* MnGa2As3 in Imm2: DFT-r2SCAN largest atomic moment 3.89 μB, magnetisation 0.34 T, size of the spin polarisation at Fermi level 100 %, lead of parallel spins over the best other order 56 meV per magnetic atom
* LaMnO3 in #14: r2SCAN+U largest atomic moment 3.47 μB, magnetisation 0.77 T, lead of parallel spins over the best other order 25 meV per magnetic atom; vs experimental value: LaMnO3 (Pnma): ordered moment = 3.7 μB (for Mn)